GGA-PBEsol run on Al at the (10-11)[1-210] symmetric tilt grain boundary in hcp Ru, 1.52 solute atoms per nm² (remark: the same calculation in r2SCAN missed its lab check) finished: strongest-binding-site segregation energy, relative to the most stable site in bulk Ru (negative if bound) = -0.51 eV